Computed values

At the r²SCAN+U level, trigonal MoTeO6 [P321, #150] shows a volume of 14.0 Å3/atom.